Formula & Symmetry & Theory & Remark & ΔE$_{mix}$ vs. Fm-3m CaTe and Fm-3m MgTe [meV atom⁻¹] \\
\hline
Ca$_{3}$MgTe$_{4}$ & Pm-3m & B1WC & doubtful: it includes the strain energy of another functional's geometry & 35.14 \\